DFT results

As5Ga4In2Sb (#6), neutral point defect v_{In} (next to 4 As), 24-atom cell, μ_i = μ_i(pure element) by r²SCAN+D3(BJ) (remark: doubtful) → E_f 3.25 eV
GdZnPO (R-3m), (11-20) surface, 9.7 Å film by DFT-HSE06 → VBM depth below vacuum 4.35 eV
NbS (#156) by AM05 → N(E) within ~0.4 eV of E_F 0.596 states/eV per atom
HfSe8Si2Zr (#82) by PET-OMat-S (machine-learned potential) → V/N 22.5 Å³ per atom
CGe2Si7 (#160), neutral point defect v_{Si} (site 5 of 7), 30-site supercell by r²SCAN-L → N(E) within ~0.4 eV of E_F 0.255 states/eV per atom
TaAu5 (Amm2), neutral Au vacancy (site 3 of 5), 36-atom cell by DFT (LDA) → N(E) within ~0.4 eV of E_F 0.505 states/eV per atom
Ru3Co2Ni2 (R-3m), (0001) surface, 14.3 Å film by DFT-r2SCAN → net spin moment 1.15 Bohr magnetons per atom
As2Ga5P3 (#44), neutral point defect v_{Ga} (next to 3 As and 1 P), 50-site supercell by DFT-HSE06 (remark: doubtful) → net spin magnetization integrated over the cell 1 μB
Mg4SnSb (P4/mmm) by DFT-PBEsol → lowest zone-center optical phonon frequency (negative if imaginary) 71.15 1/cm
Ca2PtRh3 (#166), point defect Co_{Rh}, on 1 of 12 sublattice sites by optB88-vdW → N(E) within ~0.4 eV of E_F 0.841 states/eV per atom, spin polarisation near the Fermi level -14.89 %, net spin magnetization integrated over the cell 1.906 μB, largest local spin magnetic moment μ_spin 1.426 μB
Sn2Ta(100) surface (#70), thickness t = 8.4 Å by DFT-r2SCAN → average nearest-neighbor distance ⟨d_NN⟩ 2.805 Å, height difference between the highest and lowest nuclei in the film 7.232 Å, shortest interatomic distance 2.746 Å
TiSe2 (C2/m) by r²SCAN+D3(BJ) → N(E) within ~0.4 eV of E_F 0.280 states/eV per atom
Ir2Te3 (Pbcn) by PET-OMAD-S+D3(BJ) (machine-learned potential) → V/N 21.6 Å³ per atom
AlAs2Zr6 (#189) by PET-OMat-S (machine-learned potential) → V/N 20.4 Å³ per atom
RhRu5Ta6(110) surface (#12), thickness t = 8.1 Å by MS1 → work function 4.16 eV
Hf4Fe (I4/m), (100) surface, 3.8 Å film by DFT-HSE06 (remark: doubtful: it includes the strain energy of another functional's geometry) → surface energy γ 1.85 J m⁻²
La4MgZn (#123), point defect Al_{Mg}, on 1 of 4 sublattice sites by PET-OMat-S (machine-learned potential) → energy of substitution -0.46 eV
BiIn2P (#122), point defect As_{Bi}, on 1 of 8 sublattice sites by r²SCAN+D3(BJ)-ATM → energy of substitution -0.53 eV
Ta2Nb3Ru5 (P2/m), Ti substituting for Ta, 1 in 6 by optB88-vdW → N(E) within ~0.4 eV of E_F 0.641 states/eV per atom
CdMg4Te6Zn (#8) by SevenNet-l3i5+D3(BJ) (machine-learned potential) → K_0 40 GPa
AgZn3InS5 (P1), Te substituting for S (site 5 of 10), 1 in 20 by r²SCAN+D3(BJ)-ATM → computed maximum gap around the Fermi energy 1.708 eV, computed ε(lowest unoccupied) − ε(highest occupied) 1.708 eV
CrISe (#11), point defect S_{Se}, on 1 of 8 sublattice sites by DFT-HSE06 → computed maximum gap around the Fermi energy 1.463 eV, computed ε(lowest unoccupied) − ε(highest occupied) 1.463 eV, net spin magnetization integrated over the cell 24 μB, largest local spin magnetic moment μ_spin 3.197 μB
L12 AgCu3(111) surface, thickness t = 6.4 Å by MS-B86bl → work function 4.62 eV
Cd3Se5TeZn3 (#8) by PET-MAD-S 1.6+D3(BJ) (machine-learned potential) → K_0 53 GPa